First-principles data

Within rev-vdW-DF2, H2O adsorbed on Rh(111) is found to have a shortest interfacial O–Rh bond, adsorbate O to surface Rh of 2.27 Å and an intra-adsorbate O–H bond length of 0.98 Å.